{"compound": "Tl4Ga4SSe7", "space_group": "Pm", "system": "+1% biaxial strain in the (001) plane", "method": "PET-OMat-S+D3(BJ) (machine-learned potential)", "strain energy [meV/atom]": 1.326, "average in-plane normal stress (+ tensile, − compressive) [GPa]": 0.770}
{"compound": "SrCu2O3 (strontium copper oxide)", "space_group": "Cmmm", "system": "(001) biaxial strain, ε = -1%", "method": "SevenNet-l3i5 (machine-learned potential)", "strain energy [meV/atom]": 3.094, "average in-plane normal stress (+ tensile, − compressive) [GPa]": -3.693}
{"compound": "KLaPdO3 (potassium lanthanum palladium oxide)", "space_group": "C2/m", "system": "(010) biaxial strain, ε = +0.8%", "method": "SevenNet-l3i5 (machine-learned potential)", "strain energy [meV/atom]": 0.803, "average in-plane normal stress (+ tensile, − compressive) [GPa]": 0.946}
{"compound": "zinc-blende aluminum antimonide", "system": "(001) biaxial strain, ε = -0.8%", "method": "TPSS", "strain energy [meV/atom]": 1.000, "average in-plane normal stress (+ tensile, − compressive) [GPa]": -0.666}